the Σ31 (7-32)[11-2] symmetric tilt grain boundary in rock-salt TiN by r²SCAN => shortest N-N distance 2.48 Å, shortest N-Ti distance 1.93 Å, shortest Ti-Ti distance 2.60 Å